{"compound": "BeCs4P2", "space_group": "R-3m", "system": "(11-20)-oriented surface, film 14.9 angstroms in thickness", "method": "GGA-PBEsol", "theoretical direct band gap [eV]": 0.758}
{"compound": "ThK4O4", "space_group": "C2/m", "system": "(010)-oriented surface, film 5.6 angstroms in thickness", "method": "r²SCAN+D3(BJ)", "theoretical direct band gap [eV]": 1.017}
{"compound": "Sn4GeS4Se6", "space_group": "Cm", "method": "MS0", "theoretical direct band gap [eV]": 0.750}
{"compound": "LaRbS2", "space_group": "R-3m", "system": "(11-20)-oriented surface, film 8.5 angstroms in thickness", "method": "DFT-LDA", "theoretical direct band gap [eV]": 2.461}
{"compound": "SnCdS2", "space_group": "P63mc", "method": "HISS", "theoretical direct band gap [eV]": 2.326}
{"compound": "Y2Ge3N4O3", "space_group": "P-421m", "method": "OFR2", "theoretical direct band gap [eV]": 2.828}
{"compound": "ZrSnO3", "space_group": "R-3", "system": "freestanding sheet, number of layers: 2", "method": "HSE", "theoretical direct band gap [eV]": 4.124}
{"compound": "NbAgRb2Se4", "space_group": "Fddd", "method": "HSE", "theoretical direct band gap [eV]": 2.669}
{"compound": "Rb2CaBr4", "space_group": "C2/m", "system": "(001) surface, 8.1 Å film", "method": "HLE17", "theoretical direct band gap [eV]": 4.996}
{"compound": "germanium dioxide", "space_group": "C2/m", "system": "(110)-oriented surface, film 11.3 angstroms in thickness", "measured": "bulk GeO2 (rutile, P42/mnm): band gap = 4.68 eV", "method": "r²SCAN+rVV10", "theoretical direct band gap [eV]": 2.348}
{"compound": "GaSeF", "space_group": "Pnnm", "system": "freestanding sheet, number of layers: 2", "method": "HSE06+D3", "theoretical direct band gap [eV]": 4.028}
{"compound": "AgLaSrSe3", "space_group": "P21/m", "system": "(100)-oriented surface, film 22.9 angstroms in thickness", "method": "vdW-DF3-opt2", "theoretical direct band gap [eV]": 1.111}